rev-vdW-DF2 gives rhombohedral Bi2Se3 a crystal density of 7.49 g/cm3 and a signed distance to the hull of all other phases (positive above) of -69 meV atom⁻¹. Experimentally, it has a density of 7.68 g/cm³ (paraguanajuatite, single crystal).
r2SCAN meta-GGA gives Zr3AuGa (space group Pmc2_1, orthorhombic) a modulus of rigidity (G) of 34 GPa and a Young's modulus of elasticity of 93 GPa.